Task: estimate the DFT (r2SCAN) result for neutral V$_{La}$ in double perovskite La$_2$MgTiO$_6$.
Answer: change of the net moment by a vacancy 1 μB

Q: What does DFT (r2SCAN) give for neutral V$_{O}$ in TlAc$_3$O$_6$ in No. 36?
A: The change of the net moment by a vacancy is 0.00 μB.